At the PET-OMat-S (machine-learned potential) level, trigonal scandium hafnium nitride (ScHf2N3) (P-3m1) shows an average volume per atom of 11.6 Å³/atom.

According to DFT-PBEsol, monoclinic Co3Ni2AgAl15 intermetallic (Cm) has an average volume per atom of 14.2 Å³/atom.

At the HSE06+D3 level, trigonal tin platinum selenide (SnPt2Se6) (P-31m) shows an average volume per atom of 24.1 Å³/atom.

According to DFT (r2SCAN), monoclinic ordered Sr2Si0.5Ge0.5F8 (C2/m) has an average volume per atom of 14.5 Å³/atom.

According to rev-vdW-DF2, triclinic ordered In0.75Al0.25Se0.75S0.25 (P1) has an average volume per atom of 27.8 Å³/atom.

According to DFT (r2SCAN), trigonal ordered InP0.5As0.25Sb0.25 (P3m1) has an average volume per atom of 28.7 Å³/atom.

According to DFT (r2SCAN), SrCaPtAl (R3m) has an average volume per atom of 31.7 Å³/atom.

According to DFT-PBEsol, orthorhombic ordered Cd0.5Hg0.5S0.25Se0.75 (Amm2) has an average volume per atom of 27.6 Å³/atom.